compound	space group	system	functional	remark	formation energy [eV per atom]	experimental value
In₆P₅As	Pmm2	-	DFT-LDA	-	-0.21	-
Ta₂P₃	Pnma	-	PET-OMAD-S (machine-learned potential)	-	-0.72	-
ordered Ba₀.₅Ca₀.₅TiO₃	Pmm2	-	GGA-PBEsol	-	-3.18	-
TiSiC2	P3m1	-	GGA-PBEsol	-	-0.13	-
BiSbSe₂Te	-	atomically thin sheet	DFT-LDA	-	-0.18	-
ZnIn2S4	I-4	-	PBE+D3	-	-0.79	-
AuNi3In4	P3m1	-	GGA-PBE	doubtful: it includes the strain energy of another functional's geometry	0.17	-
B4 MgO	-	-	GGA-PBEsol	-	-2.67	MgO (Fm-3m): formation enthalpy -3.12 eV/atom (298 K)
zincblende Si₀.₅Ge₀.₅	F4̄3m	-	GGA-PBE	-	0.04	-
PbGe3O8	Cmmm	-	GGA-PBEsol	-	-1.45	-
ZrSiO₄	P4̄2₁m	-	GGA-PBEsol	doubtful: it includes the strain energy of another functional's geometry	-2.95	ZrSiO4 (zircon, I41/amd): formation enthalpy -2033.4 kJ/mol
Ta6CP5	P2/m	-	SevenNet-l3i5 (machine-learned potential)	-	-0.67	-
AuIn₂Sn₂	I4/mmm	-	GGA-PBEsol	-	-0.05	-
NaLaZr₂O₆	Amm2	-	vdW-DF-cx	-	-3.48	-
ordered SnS₀.₅Se₀.₅	Amm2	-	rev-vdW-DF2	-	-0.50	-
In₂GaNAs₂	Imm2	-	PET-OMat-S (machine-learned potential)	-	-0.05	-